DFT results

Compound & Space group & Method & Largest unsigned sphere-projected magnetic moment among manganese sites [Bohr magnetons] \\
\hline
Mn3O2F6 & Pc & hybrid DFT (HSE06) & 3.39 \\